First-principles data

Formula  System  Method  Minimum Zr bond length at the lowest-energy domain-wall site [Å]  q_Bader(Zr) at the most stable domain-wall site [e]  Smallest Zr bond length, lower-energy domain [Å]  Bader atomic charge of Zr in the domain where it is most stable [e]
180° domain wall on (010) in ferroelectric orthorhombic Pca2_1 HfO₂ with Zr substituted for Hf at the wall  with the tetragonal pattern kept and the polar layers in register, at +1% biaxial strain across the polar axis, charge 0, defect at (0, 0, 0) of the non-polar parent's cell, one defect per 53 Å² of wall  r²SCAN+rVV10  2.04  2.69  2.04  2.70